Crystal & Space group & Case & Method & Remark & Isotropic ²⁹Si hyperfine coupling a [MHz] & Axial ²⁹Si hyperfine coupling b (A∥ = a + 2b) [MHz] \\
\hline
diamond cubic Si & Fd-3m, cubic & Re on a lattice site, charge +1, spin 1, about Td symmetry, nucleus: Si with 3 Si at 2.37 Å and 1 Re at 2.41 Å, 2.41 Å from the atom with the most spin, mean of 4 alike & DD-PBE0 on HSE06 geometries & the isotropic part lacks core polarization & 24.2 & 1.00 \\
quartz (SiO2) & P3221, trigonal & Au-on-Si substitution, charge 0, spin 1/2, about C1 symmetry, nucleus: Si with 4 O at 1.60 to 1.65 Å, 4.81 Å from the atom with the most spin & PBEsol on HSE06 geometries & the isotropic part lacks core polarization & 9.05 & -0.39 \\
4H-SiC & - & W-on-Si substitution, 4H polytype, charge +1, spin 1/2, on the quasi-cubic site of Si, about Cs symmetry, nucleus: Si with 4 C at 1.88 to 1.91 Å, 3.17 Å from the atom with the most spin, mean of 2 alike & PBEsol on HSE06 geometries & the isotropic part lacks core polarization & -20.0 & -1.11 \\
beta-Si3N4 & - & O at an interstitial site, charge +1, spin 1/2, about C1 symmetry, nucleus: Si with 1 O at 1.66 Å and 3 N at 1.68 to 1.70 Å, 2.73 Å from the atom with the most spin & r²SCAN on HSE06 geometries & the isotropic part lacks core polarization & -36.0 & -4.05 \\
zinc-blende SiGe & - & Ge vacancy, an ordered alloy, charge -1, spin 1/2, about Cs symmetry, nucleus: Si with 3 Ge at 2.42 to 2.46 Å, with the most spin & r²SCAN on HSE06 geometries & a lower, rearranged state exists; the state is in doubt; the ground state is unsure; the isotropic part lacks core polarization & -385 & -24.4 \\